{"compound": "orthorhombic ZnGeN2", "system": "N antisite on the Zn site (N_{Zn})", "method": "r2SCAN with HSE06 band edges", "(3+/2+) charge transition level above the VBM [eV]": 0.27, "(3+/2+) charge transition level below the CBM [eV]": 2.98, "(2+/1+) charge transition level above the VBM [eV]": 0.80, "(2+/1+) charge transition level below the CBM [eV]": 2.45, "(1+/0) charge transition level above the VBM [eV]": 1.68, "(1+/0) charge transition level below the CBM [eV]": 1.58}
{"compound": "Ca3AlN3", "space_group": "P21/c", "system": "Ca vacancy, site 4e at 0.35 0.72 0.8", "method": "r2SCAN with HSE06 band edges", "number of unpaired spins in charge state -1": 1, "number of unpaired spins in charge state -2": 0.00}
{"compound": "tetragonal ZrW4O12", "space_group": "I4/mmm", "system": "(110) surface, outermost layer 4 O, subsurface ZrW2O2", "method": "r²SCAN", "work function φ [eV]": 5.81}
{"compound": "AgTe2Se", "space_group": "I4mm", "system": "(001) surface, ending in AgTe over TeSe", "method": "r2SCAN+rVV10", "work function φ [eV]": 4.08}